DFT results

r²SCAN gives a DyPtAl(1 0 0) slab (space group Pnma) a surface energy γ of 1.5 J m⁻².
r²SCAN gives LiScPb (space group F-43m) a magnetic moment of 0.0 μ_B/atom.